Within r2SCAN on HSE06 geometries, the C(O)–P(Si) complex in alpha-quartz silica in P3221, #154 (charge 0, spin 1/2, about C1 symmetry, nucleus: O with 2 Si at 1.60 to 1.63 Å, 2.85 Å from the atom with the most spin) (remark: in a test radical the isotropic part was over 25% off the all-electron value) is found to have a ¹⁷O isotropic hyperfine coupling constant of -1.64 MHz and a uniaxial hyperfine constant b of the oxygen-17 nucleus (A∥ = a + 2b) of -1.82 MHz. A Fe(i) center in monoclinic hafnium oxide (charge +2, spin 2, about Ci symmetry, nucleus: O with 1 Fe at 1.98 Å and 3 Hf at 2.11 to 2.21 Å, 1.98 Å from the atom with the most spin, mean of 2 alike) was studied in DD-PBE0 on HSE06 geometries, where its ¹⁷O isotropic hyperfine coupling constant equals -9.68 MHz, its uniaxial hyperfine constant b of the oxygen-17 nucleus (A∥ = a + 2b) equals -2.30 MHz, its electric quadrupole interaction constant eQV_zz/h of O-17 equals -1.49 MHz and its net unpaired spin inside the atomic Voronoi polyhedron equals 0.080 electrons.